DFT results

At the r2SCAN level, the W-H pair (W on Ru's site and interstitial H) in Ru (space group P63/mmc) (96-site supercell, 3.57 Å apart, sharing 2 host neighbours, H beside 6 Ru) shows a relaxation volume difference ΔΩ_rel (pair minus sum of isolated defects) of -0.1 Å3, a max. displacement of a matrix atom of 0.04 Å, a net Bader charge of tungsten of 0.88 e, a shortest tungsten-ruthenium distance of 2.65 Å, a distance of the tungsten atom from its nominal lattice position of 0.01 Å and a net Bader charge of hydrogen of -0.20 e.
According to r2SCAN, the Ag-O pair (Ag on Mo's site and interstitial O) in Mo (space group Im-3m) (108-site supercell, 2.11 Å apart, sharing no host neighbours, O beside 5 Mo) has a relaxation volume difference ΔΩ_rel (pair minus sum of isolated defects) of -0.5 Å3, a max. displacement of a matrix atom of 0.35 Å, a net Bader charge of silver of -0.43 e, a shortest silver-molybdenum distance of 2.62 Å, a distance of the silver atom from its nominal lattice position of 0.52 Å and a net Bader charge of oxygen of -1.23 e.